Computed values

With MS1, we obtain for Cd₄Br₃Cl₅ [Pm, No. 6] (remark: doubtful: it includes the strain energy of another functional's geometry) a formation energy referenced to the R3̄m phases of CdBr₂ and CdCl₂ of 1.732 meV/atom.